{"formula": "CrMnTe₄", "sg": "P2/m", "xc": "r2SCAN+rVV10", "plasma frequency [eV]": 2.88, "rms Fermi velocity [×10⁵ m/s]": 5.11, "resistivity times mean free path [×10⁻¹⁶ Ω m²]": 31.3, "lowest plasma frequency [eV]": 2.05, "highest plasma frequency [eV]": 3.40, "resistivity times mean free path along best axis [×10⁻¹⁶ Ω m²]": 22.6}
{"formula": "Rh₆Y₂P", "sg": "Fm3̄m", "xc": "r2SCAN", "plasma frequency [eV]": 4.28, "rms Fermi velocity [×10⁵ m/s]": 3.57, "resistivity times mean free path [×10⁻¹⁶ Ω m²]": 10.4}
{"formula": "SnIn₄Ag₃Sr₂", "sg": "P4̄m2", "xc": "r2SCAN", "plasma frequency [eV]": 4.74, "rms Fermi velocity [×10⁵ m/s]": 7.60, "resistivity times mean free path [×10⁻¹⁶ Ω m²]": 17.5, "lowest plasma frequency [eV]": 3.72, "highest plasma frequency [eV]": 5.17, "resistivity times mean free path along best axis [×10⁻¹⁶ Ω m²]": 14.8}
{"formula": "AgCuBaGe₂", "sg": "I4̄m2", "xc": "r2SCAN", "plasma frequency [eV]": 5.31, "rms Fermi velocity [×10⁵ m/s]": 8.01, "resistivity times mean free path [×10⁻¹⁶ Ω m²]": 14.3, "lowest plasma frequency [eV]": 4.78, "highest plasma frequency [eV]": 6.25, "resistivity times mean free path along best axis [×10⁻¹⁶ Ω m²]": 11.4}
{"formula": "CuPd₄Y₅", "sg": "P4/mmm", "xc": "r2SCAN", "plasma frequency [eV]": 5.35, "rms Fermi velocity [×10⁵ m/s]": 6.13, "resistivity times mean free path [×10⁻¹⁶ Ω m²]": 11.0, "lowest plasma frequency [eV]": 5.22, "highest plasma frequency [eV]": 5.42, "resistivity times mean free path along best axis [×10⁻¹⁶ Ω m²]": 10.4}
{"formula": "In₃Pd₂Ba", "sg": "Cmcm", "xc": "r2SCAN", "plasma frequency [eV]": 3.47, "rms Fermi velocity [×10⁵ m/s]": 4.61, "resistivity times mean free path [×10⁻¹⁶ Ω m²]": 20.5, "lowest plasma frequency [eV]": 3.36, "highest plasma frequency [eV]": 3.65, "resistivity times mean free path along best axis [×10⁻¹⁶ Ω m²]": 18.7}
{"formula": "Ru2TiGa", "sg": "P4/mmm", "xc": "r2SCAN", "plasma frequency [eV]": 4.94, "rms Fermi velocity [×10⁵ m/s]": 4.63, "resistivity times mean free path [×10⁻¹⁶ Ω m²]": 10.3, "lowest plasma frequency [eV]": 4.38, "highest plasma frequency [eV]": 5.89, "resistivity times mean free path along best axis [×10⁻¹⁶ Ω m²]": 7.88}
{"formula": "Ti2PdZn", "sg": "I4/mmm", "xc": "r2SCAN", "plasma frequency [eV]": 5.35, "rms Fermi velocity [×10⁵ m/s]": 4.63, "resistivity times mean free path [×10⁻¹⁶ Ω m²]": 8.46, "lowest plasma frequency [eV]": 5.24, "highest plasma frequency [eV]": 5.40, "resistivity times mean free path along best axis [×10⁻¹⁶ Ω m²]": 8.00}